| compound | symmetry | case | theory | remark | result |
|---|---|---|---|---|---|
| Be2Si2P3As | C2 | - | PBEsol | without LO-TO splitting | highest-frequency Γ mode without LO–TO splitting 601 cm^-1 |
| Ti8CuRuRh2 | I4/mmm | - | HSE06 | - | calculated energy band gap 0.0 eV |
| Zn<sub>5</sub>S<sub>4</sub>Se | R3m, rhombohedral | - | r2SCAN | - | lowest optical phonon frequency at Γ (imaginary shown as negative) 44.48 cm^-1 |
| NbPd<sub>4</sub> | I4/m, tetragonal | -0.5% biaxial strain in the (001) plane | HSE06 | - | calculated energy band gap 0.0 eV |